DFT results

crystal, space group, theory, heat of formation [eV atom⁻¹]
orthorhombic MoVLiS₄, Pmma, DFT-r2SCAN, -1.2
Ta4WNi15, I4/m, DFT-r2SCAN, -0.3
pyrite rhenium dinitride, -, DFT-r2SCAN, 0.6
orthorhombic HgBaSe₂, Cmc2₁, r²SCAN+rVV10, -1.3